First-principles data

[RPBE] manganese monogermanide (MnGe) in No. 198, (1 1 0) slab, slab: large: DFT-RPBE adsorption energy E_ads of C = 2.10 eV, DFT-RPBE adsorption energy E_ads of O = 0.04 eV, DFT-RPBE ΔΔE_ads(C − O) = 2.06 eV